Calculated properties

- an As vacancy with added 2 H near the interface of Al2O3 on As-terminated In0.5Ga0.5As(001), 1.1 Å into the In0.5Ga0.5As from interface 1, the upper As-terminated (001) face of In0.5Ga0.5As against Al2O3: r²SCAN (remark: one site in one model; one charge is only metastable; the same calculation in HSE06 missed its lab check) transition level above valence band of In0.5Ga0.5As (+1/0) 0.66 eV, transition level above valence band of In0.5Ga0.5As (+1/-1) 0.66 eV, transition level above valence band of In0.5Ga0.5As (0/-1) 0.67 eV